First-principles data

When a Ge_In center (6-fold site) in In2 Mg1 O4 (Imma, No. 74) (1 out of 8) is calculated with r²SCAN+rVV10 (remark: doubtful: it includes the strain energy of another functional's geometry), the ΔE_sub is 0.80 eV.
When an Al_Ga center in Ga1 Mo1 Ta2 (P4/mmm, No. 123) (1 out of 8) is calculated with r²SCAN+rVV10, the ΔE_sub is 0.10 eV.
When a Pb_In center (next to 6 Cu and 6 In) in Cu1 In1 (C2/m, No. 12) (1 out of 15) is calculated with r²SCAN+SOC (remark: doubtful: it includes the strain energy of another functional's geometry), the ΔE_sub is 0.96 eV.
When an Ir_Si center in gupeiite (Fe₃Si) (1 out of 8) is calculated with r²SCAN+rVV10, the ΔE_sub is 0.82 eV.
When a Ta_Zr center in C1 Ru3 Zr1 (Pm3̄m, No. 221) (1 out of 8) is calculated with DFT (LDA) (remark: doubtful: it includes the strain energy of another functional's geometry), the ΔE_sub is 0.91 eV.
We ran DFT-HSE06 on W substituting for Mo in MoPt2 (Cmcm) (1 in 12) (remark: doubtful: it includes the strain energy of another functional's geometry) and found that its ΔE_sub is -0.02 eV.
When a Sn_In center in In1 Pt6 W1 (P4/mmm, No. 123) (1 out of 4) is calculated with SevenNet-l3i5 (machine-learned potential), the ΔE_sub is 0.25 eV.
When a Cd_Mg center in Ir1 Mg1 Pt1 Sc1 (P4mm, No. 99) (1 out of 8) is calculated with DFT-HSE06, the ΔE_sub is 1.09 eV.
When a Mn_Ta center in Ni1 Ta2 V3 (R3̄m, No. 166) (1 out of 8) is calculated with BEEF-vdW (remark: doubtful: it includes the strain energy of another functional's geometry), the ΔE_sub is 0.91 eV.
We ran PET-OMat-S (machine-learned potential) on a Ge_Ga center (site 4 of 6) in As1 Ga3 P2 (P3m1, No. 156) (1 out of 18) and found that its ΔE_sub is 1.19 eV.
We ran DFT (LDA) on a Te_Se center in ordered ZnS₀.₇₅Se₀.₂₅ (P6₃mc, No. 186) (1 out of 6) (remark: doubtful: it includes the strain energy of another functional's geometry) and found that its ΔE_sub is 0.95 eV.
When a Pt_Y center in B6 Y1 (Pm3̄m, No. 221) (1 out of 4) is calculated with DFT-r2SCAN, the ΔE_sub is 4.73 eV.